First-principles data

thiophene adsorbed on β-Si3N4(0001) with 6.0 NH2 and 6.0 NH per nm², associative (non-dissociative) adsorption at 0.67 nm⁻² | rev-vdW-DF2//r2SCAN+rVV10 (remark: not checked against measurements) | E_ads (negative for stable adsorption): -0.34 eV
HfI₄-adsorbed α-quartz SiO₂ (0001) surface, 9.7 geminal silanol groups/nm², associative (non-dissociative) adsorption at 0.70 nm⁻² | HSE06-D3//r2SCAN+rVV10 (remark: the same calculation in r2SCAN+rVV10 missed its lab check) | E_ads (negative for stable adsorption): -1.10 eV
ZrBr₄/hydroxylated α-Al₂O₃(0001), bridging OH density 15.3 nm⁻², associative (non-dissociative) adsorption at 0.73 nm⁻² | ωB97M-V//r2SCAN+rVV10 (remark: not checked against measurements) | E_ads (negative for stable adsorption): -2.99 eV
H2 adsorbed on Si0.5Ge0.5(100), with OH on each dimer's Si and H on its Ge, on alternate sides of the row, coverage 0.82 per nm², intact | rev-vdW-DF2//r2SCAN+rVV10 (remark: not checked against measurements; one random arrangement of the alloy) | E_ads (negative for stable adsorption): -0.07 eV
EtI adsorbed on bare Ru(0001), associative (non-dissociative) adsorption at 0.99 nm⁻² | rev-vdW-DF2 (remark: the same calculation in r2SCAN+rVV10 missed its lab check; at best metastable, as a reacted form is lower in r2SCAN+rVV10) | E_ads (negative for stable adsorption): -1.44 eV
NiCp2 adsorbed on Si(100)-(2×1), with one Cl on each dimer atom, coverage 0.85 per nm², intact | r2SCAN+rVV10 (remark: not checked against measurements; the gap nearly closes, so it's sensitive to the cell and method) | E_ads (negative for stable adsorption): -0.56 eV
SiMe4 adsorbed on TiN(111), with a full layer of O in the places of the next N, associative (non-dissociative) adsorption at 1.08 nm⁻² | rev-vdW-DF2 (remark: not checked against measurements; an idealized termination) | E_ads (negative for stable adsorption): -0.32 eV
tBuNH2 adsorbed on hydroxylated monoclinic HfO2(-111), with 2.3 terminal OH and 2.3 bridging OH per nm², associative (non-dissociative) adsorption at 0.76 nm⁻² | HSE06-D3//r2SCAN+rVV10 (remark: not checked against measurements) | E_ads (negative for stable adsorption): -1.64 eV